Simulation summary

compound & case & theory & remark & zero-point correction to the reaction energy (from the separated reactants to the product) [eV] \\
\hline
Pt (111) surface, no adsorbates & etch step HBr(g) → Br (on 3 Pt) + H (on 1 Pt) (HBr breaking its H-Br bond), A = 1.07 nm² per surface cell & r²SCAN+rVV10 & its electronic state is in doubt & 0.05 \\